When a Re substitutional on Mg in MgO (Fm3̄m) (charge -1, atom: Mg with 6 O at 1.98 to 2.11 Å, 4.2 Å from the defect) is calculated with r2SCAN ΔSCF (remark: such values missed their lab check, which had only other elements; the frozen core may make Mg's shifts 10 to 20% too large), the Mg 2p core-level shift relative to the perfect crystal is -0.52 eV, the Mg 2p initial-state CLS vs. defect-free bulk is -0.47 eV and the screening contribution to the Mg 2p binding-energy shift with respect to the pristine crystal is -0.05 eV.
We ran PBEsol ΔSCF on r2SCAN geometries on a defect pair of Mg on a lattice site and Sn on a lattice site in cubic diamond (C) (charge -2, atom: Mg with 9 C at 1.81 to 2.24 Å and 1 Sn at 2.29 Å, part of the defect) (remark: such values missed their lab check, which had only other elements; one k-point can split like atoms by about 0.3 eV; the frozen core may make Mg's shifts 10 to 20% too large) and found that its Mg 2p BE shift referenced to the magnesium-on-carbon defect with charge -2 is 2.08 eV.
We ran r2SCAN ΔSCF on a defect pair of a C substitutional on N and a Mg substitutional on B in BN (F4̄3m) (charge 0, atom: Mg with 3 N at 1.83 Å and 1 C at 1.91 Å, part of the defect) (remark: such values missed their lab check, which had only other elements; the frozen core may make Mg's shifts 10 to 20% too large; less sure, as charge may have moved towards the hole) and found that its Mg 2p BE shift referenced to the magnesium-on-boron defect with charge -1 is 1.58 eV and its final-state contribution to the Mg 2p core-level shift relative to Mg on the B site in charge state -1 is -0.22 eV.